Simulation summary

monoclinic HfO2, W at the Hf position neighboring a Hf vacancy (W_Hf–V_Hf), charge -1, spin 1/2, about C1 symmetry, nucleus: Hf with 7 O at 2.05 to 2.21 Å, 2.11 Å from the atom with the most spin
functional: r2SCAN on HSE06 geometries
remark: this charge is never the stable one; the isotropic part lacks core polarization
isotropic component of the ¹⁷⁷Hf hyperfine tensor: -26.5 MHz
¹⁷⁷Hf dipolar HFC A_dip (A∥ = A_iso + 2A_dip): -0.52 MHz